DFT results

[r2SCAN ΔSCF on HSE06 geometries] Si3N4 on the polar faces of Al0.25Ga0.75N, N atom (bonded to 1 Si at 1.78 Å, 1 Al at 1.92 Å and 2 Ga at 1.99 to 2.07 Å; 0.0 Å from the defect's centre; 0.6 Å into the Al0.25Ga0.75N from the interface at the N face (000-1) of Al0.25Ga0.75N) at an N dangling bond (backed by two Ga and one Al) (charge +1; 0.6 Å into the Al0.25Ga0.75N from the interface at the N face (000-1) of Al0.25Ga0.75N) in a stack (remark: atoms' shifts narrowly missed their lab check; one small model of the interface; the defect has rebonded away from its first site): shift in the nitrogen 1s core-electron binding energy from its mean inside the pristine Al0.25Ga0.75N = 1.03 eV
[LAK on r2SCAN geometries] amorphous indium zinc oxide with an atomic In:Zn ratio of 1:2, O atom (bonded to 1 In and 3 Zn; 2.78 Å from the defect) at an O vacancy holding two H (charge 0; as two H on metals; the missing O was bonded to 2 In and 2 Zn; nearest metals Zn at 1.9 Å, In at 2.4 Å, Zn at 2.6 Å, In at 2.8 Å and Zn at 3.0 Å) (remark: such values missed their lab check; a learned potential made the glass): C_Q (e²qQ/h) of ¹⁷O = 1.36 MHz
[r2SCAN molecular dynamics] amorphous InGaZnO4 slab, bare before 3.4 HF per nm² were added, recoil ejection of F from the surface, kick along the outward normal to the F atom, which has 1 F-In bond to the surface and lies 0.90 Å below the highest atom, 1.16 nm² cell at 0 K, one trajectory after a recoil of 6.529 eV (remark: the fragment may still share charge with the slab where its flight was stopped; a learned potential made the glass): largest force drawing F back toward the surface = 2.33 eV/Å, F height change z − z0 at the peak restoring force = 0.89 Å, polar emission angle as the F comes clear of the surface = 30 °, tangential kinetic energy of the fluorine atom as it breaks free of the surface = 0.46 eV, slab kinetic energy as the F atom clears the surface = 0.42 eV, greatest atomic displacement in the substrate at the instant the recoiling F escapes = 0.79 Å
[DFT-HSE06] alpha-Al2O3 (space group R-3c), Re on Al's site, in its lowest form at each charge (remark: not checked against measurements): E(0/-) - E_VBM = 6.05 eV, shift per unit pressure of the (0/-1) defect level measured from the valence band edge, ET − EV = 10 meV/GPa, ∂(E_CBM − ε(0/-1))/∂P = 41 meV/GPa
[HSE06 on r2SCAN geometries] amorphous indium zinc oxide with an atomic In:Zn ratio of 5:1, In atom (with a share of the trapped electrons; neighbours O at 2.11, 2.17, 2.24, 2.26 and 2.34 Å; nearest metal In at 2.91 Å; 2.42 Å from the defect) at an O vacancy holding one H (charge -1; as H on metal; the missing O was bonded to 4 In; nearest metals In at 2.0 Å, In at 2.2 Å, In at 2.3 Å, In at 2.4 Å and Zn at 3.3 Å) (remark: such values missed their lab check, which had only other elements; a learned potential made the glass; it may ionize in a larger cell; metals trap two of the electrons, and in HSE06 such forms are almost never as stable as charge +1): ¹¹⁵In quadrupolar coupling constant C_Q = 199 MHz, η (EFG) = 0.50
[rev-vdW-DF2] ZrI3 on aluminum-terminated D0₂₃-structured ZrAl3(110) (remark: this method missed its lab check): binding energy to the surface (negative if bound) = -3.44 eV, reaction energy of formation from solid zirconium, gaseous HI and gaseous H2 = -5.80 eV
[HSE06-D3(BJ)//r2SCAN+rVV10] unpassivated GaAs(110) surface, etch step *GaCl2 + Cl2(g) → *GaCl2-Cl + Cl (on 1 As), where Cl is shared with Ga (Cl2 splitting its Cl-Cl bond; once the site has reacted with 2 Cl2), 1.35 nm² cell (remark: its k-points omit Γ, so the gap may be too wide): calculated band gap of the thin slab before the reaction step, including surface states = 2.07 eV, highest occupied level of the slab relative to the vacuum level before reaction = -6.38 eV, E_LUMO (slab, before reaction, vs. vacuum) = -4.31 eV, calculated post-reaction thin-slab bandgap (products adsorbed, surface states included) = 2.13 eV
[HSE06-D3(BJ)//r2SCAN+rVV10] surface-fluorinated monoclinic ZrO2(-111) (F coverage: 18.0 atoms/nm²), ligand transfer F* + Ga(CH3)3 → CH3* + GaF(CH3)2, which hands CH3 to a top Zr atom (originally bonded to 5 F and 3 O), 1.33 nm² cell (remark: not checked against measurements; the starting site has a lower form; the surface is metastable, as it has a lower form): relative energy of the most stable bound configuration found, referenced to the separated reactants = -1.20 eV, energy of the separated products relative to the most strongly bound state found = 2.10 eV